- α-cristobalite SiO2(101) with 4.9 single silanols per nm², reaction OH* + MeSO3H → O3SMe* + H2O (surface group's replacement), 1.63 nm² cell: r2SCAN+rVV10 new Si-O bond length in the product 1.67 Å